DFT results

Formula; Space group; System; Theory; Remark; Result
glassy GeSe; -; reaction Ge-Ge + H2 → Ge-H + H-Ge of one molecule with one Ge-Ge bond, at one representative 2.55 Å bond, attacked Ge coordinated to 2 Se and 2 Ge, leaving Ge coordinated to 3 Se and 1 Ge at 105°, 115° and 132° to that bond; r2SCAN+rVV10; "this method missed its lab check on reaction energies; a learned potential made the glass; includes a lasting rearrangement of the glass"; E(product) − E(empty glass) − E(free molecule) 0.49 eV
rhombohedral Bi2Se3; R-3m, No. 166; interstitial gold atom, μi = μi(pure element) for every species; r2SCAN+rVV10 with HSE06 band edges; "a lower state may be missing; not checked against measurements"; "formation energy ΔEf with the Fermi level at the center of the bandgap 0.85 eV; equilibrium charge state for a mid-gap Fermi level 1 e"
bixbyite In2O3; Ia-3; Mg on In's site next to a vacancy of O, on the In site with 6 O neighbours at a mean 2.19 Å, net spin 1 μB at charge +2 and 0 μB at charge +1, in a metastable form at charge +1; r²SCAN; "one charge would lose its carrier to a band; depends on the cell's size; the host also self-traps holes; from an extrapolated curve; such barriers missed their lab check, and real ones can be far lower"; Marcus-theory energy barrier to hole capture, initial charge +1 0.29 eV
rutile-structured TiO2 with 1 neodymium substituted for titanium and 1 interstitially incorporated hydrogen per 16 formula units; -; lowest-energy configuration found, relaxed to zero stress, space group P1, ideal rutile axes with a ≤ b, single domain at 0 K and constant strain; LDA; "the same calculation in r2SCAN+rVV10 missed its lab check; the rutile cell is partly reconstructed; the rutile cell can't hold a distortion that may lower it; seems to include a switch that may be irreversible; the cell is polar, so this may be a frozen ferroelectric's response; undoped rutile TiO2 comes out much too soft"; "εr along c between E = −1 and +1 MV/cm 232; induced dipole moment per unit volume at 1 MV/cm along +c or −c, whichever is dielectrically stiffer 14.24 μC cm⁻²; stored energy density at 1 MV/cm along c (stiffer field polarity) 6.64 J/cm³; field-induced polarization at 1 MV/cm along c (softer field polarity) 26.59 μC cm⁻²; c-axis energy storage density (ESD) at 1 MV/cm for the softer polarity 12.22 J/cm³"
low-density a-InGaZnO4 (ρ = 5.24 g/cm³); -; "O vacancy holding one H (charge 0; as H on metal; the missing O was bonded to 2 Ga and 1 Zn; nearest metals Zn at 1.8 Å, Ga at 2.0 Å, Ga at 2.8 Å, Ga at 3.7 Å and Ga at 4.0 Å)"; HSE06 on r2SCAN geometries; "not checked against measurements; a learned potential made the glass; this form is never the stable one in HSE06"; "standard deviation σ of the entire In, Ga and H hyperfine pattern in ESR 701.6 mT; overall ESR hyperfine broadening from In, Ga and H nuclei (standard deviation σ, single dominant nucleus excluded) 12.6 mT; spin-density participation ratio normalised to a cell of about 170 atoms 0.019"
NiSi2 (nickel silicide); Fm-3m, No. 225; cobalt substitutional on nickel, chemical potentials bounded by the elemental phases or spontaneous vacancy formation, competing compounds not considered; optB86b-vdW on r2SCAN geometries; not checked against measurements; "defect formation energy of dissolved Co, Ni-rich chemical potentials, bulk Co reference -0.65 eV; defect formation energy of dissolved Co, Si-rich chemical potentials, bulk Co reference -1.63 eV"
bare Cu(111); -; "reaction AlMe* → Al* + Me* (further dissociation; following AlMe3 → AlMe2* + Me* and then AlMe2* → AlMe* + Me*; the grafted Al is bonded to three Cu of the surface), 0.88 nm² cell"; transition-state theory on RPBE//r2SCAN+rVV10; not checked against measurements; "log10(k/s⁻¹) at 100 °C -12.8; log10(k/s⁻¹) at 200 °C -7.5; log10(k/s⁻¹) at 300 °C -4.1; log10(k/s⁻¹) at 400 °C -1.6"
dissociation of adsorbed Mo((CH3)3CN)2(N(CH3)2)2 into Mo((CH3)3CN)(N(CH3)2)2 and (CH3)3CN, both adsorbed, on molybdenum (110) precovered by 11.4 Si atoms per square nanometre; -; supercell area of 1.75 nm²; harmonic transition-state theory on RPBE//rev-vdW-DF2; "the surface itself rearranges; may be too fast, as any rise to the separated fragments isn't counted; the reactant is unbound in this method, so this means little"; "base-10 logarithm of the forward reaction rate constant in s⁻¹ at 200 °C 3.6; base-10 logarithm of the forward reaction rate constant in s⁻¹ at 300 °C 5.3; base-10 logarithm of the forward reaction rate constant in s⁻¹ at 400 °C 6.5"
amorphous In-Ga-Zn oxide (In:Ga:Zn = 2:3:1); -; "Zn atom (bonded to 4 O; 3.27 Å from the defect) at an O vacancy (charge +2; the missing O was bonded to 2 In and 1 Ga; nearest metals In at 2.1 Å, In at 2.4 Å, Ga at 2.8 Å, Ga at 3.1 Å and Zn at 3.3 Å)"; r²SCAN; "not checked against measurements; a learned potential made the glass; includes a lasting rearrangement of the glass; without the cell's charged background, about 0.2 eV higher per unit of positive charge; with the core hole its sign may differ"; "initial-state ΔBE(Zn 1s) vs. the Zn mean in the defect-free film -0.15 eV; initial-state Zn 1s core-level shift (CLS) from the same atom's binding energy in the pristine structure -0.14 eV"
amorphous InZnO_x (In/Zn = 1/3); -; "O atom (bonded to 3 Zn; to 1 In and 3 Zn without the defect; 2.14 Å from the defect) at interstitial H (charge -1; as a hydroxyl; nearest metals In at 2.6 Å, Zn at 2.7 Å, In at 2.7 Å, Zn at 2.9 Å and Zn at 2.9 Å)"; HSE06 on r2SCAN geometries; "such values missed their lab check; a learned potential made the glass; it may ionize in a larger cell; metals trap two of the electrons, and in HSE06 such forms are almost never as stable as charge +1; includes a lasting rearrangement of the glass; the sign means little, as η is near 1"; ¹⁷O quadrupolar coupling constant C_Q -3.21 MHz
periclase (MgO); -; interstitial sodium atom, 1E20 defects/cc, defect charge +1, free-carrier scattering off; PBEsol (partly with r2SCAN force constants) + T-matrix and Boltzmann transport; "the same calculation in r2SCAN missed its lab check on dopants that give free carriers; the defect's scattering is probably a little low; may not be converged in the phonon mesh"; "300 K lattice thermal conductivity with phonon MFPs boundary-limited to 20 nm 14.6 W/m·K; 300 K lattice thermal conductivity with phonon MFPs boundary-limited to 100 nm 21.3 W/m·K; 300 K lattice thermal conductivity with phonon MFPs boundary-limited to 1000 nm 27.1 W/m·K"
Ti3AlC(001)/m-HfO2(001)/Ti3AlC(001) MIM structure; -; "Ti atom (bonded to 2 C at 2.19 to 2.21 Å, 3 Al at 2.64 to 2.93 Å and 1 Hf at 3.23 Å; bonded to the added C; in the electrode's outer plane) at C on O's site (1.5 Å outside the electrode's outer plane) in a stack"; LAK ΔSCF on r2SCAN geometries; "atoms' shifts narrowly missed their lab check; one small model of the interface; atoms move off their sites; the stack's own moments are left out"; Ti 2p core-level shift relative to the same atom in the defect-free structure -0.24 eV